crystal, symmetry, theory, remark, mixing enthalpy with respect to P4/mmm HfAg5 and P4/mmm TiAg5 [meV atom⁻¹]
tetragonal HfTiAg10, I4/mmm, optB88-vdW, doubtful: it includes the strain energy of another functional's geometry, -3.151